## Ti₆Ta₂Mo (P-3, no. 147), (0001) surface, thickness t = 8.4 Å
GGA-PBEsol results
E_surf: 2.27 J m⁻²

## MgZn2O3 (Pmn21), (100) surface, 9.7 Å film
GGA-PBEsol results
E_vac − E_CBM: 4.04 eV

## Sn5Ge8Si (Cm), neutral Ge vacancy (site 1 of 8), 42-atom cell, from the pure elements
HSE06 hybrid DFT results
remark: doubtful: it includes the strain energy of another functional's geometry
energy of formation: 2.11 eV

## Sc₃Ga₂Al₃N₈ (P3m1, no. 156), neutral missing gallium atom (site 1 of 2), 64-atom supercell
r2SCAN meta-GGA results
remark: doubtful
calculated widest gap in the density of states around EF: 0.876 eV

## La4GeAs2 (I-42d), Cu substituting for Ge, 1 in 4
r2SCAN meta-GGA results
length of lattice vector a: 9.214 Å
unit cell dimension c: 9.357 Å
⟨d⟩ from the doped site to its 8 NNs: 3.205 Å
ΔV_atom/V_atom: -0.629 %

## RbLiSnCl₆ (P312, no. 149)
r2SCAN meta-GGA results
electron band mass: 1.12 m0

## Co7CuAg2 (Amm2)
EAM (force field) results
compression modulus: 143 GPa

## Pt₂Ni₅ (C2/m, no. 12), (001) surface, thickness t = 11.3 Å
HSE06 hybrid DFT results
remark: doubtful: the cells may be in different spin or electronic states, so their differences needn't come from the stated change
N(E) within ~0.2 eV of EF: 0.287 states/eV per atom
spin polarization near the Fermi level: -17.81 %
largest local spin magnetic moment μ_spin: 1.200 Bohr magnetons